Computed values

FrK2NbO4 in I-42m, tetragonal | SCAN+rVV10 (remark: doubtful: it includes the strain energy of another functional's geometry) | ΔH_f -2.45 eV atom⁻¹
Cd2Pb2Se5Zn in Cm, monoclinic | OFR2 (remark: doubtful: it includes the strain energy of another functional's geometry) | ΔH_f -0.55 eV atom⁻¹
CuPd9Sn2 in P4/mmm, tetragonal, under uniaxial strain of +1% in the [110] direction | r²SCAN | density of states within about 0.4 eV of the Fermi energy 0.741 states/eV per atom | strain energy per atom 0.400 meV per atom | stress along the uniaxial loading direction (positive for tension) 0.945 GPa
cesium cyanide in Cc, monoclinic, pressurized to 0.5 GPa | GGA-PBEsol | Hill-averaged shear modulus G_H 3.52 GPa | E_VRH 9.78 GPa | ν (Hill average) 0.391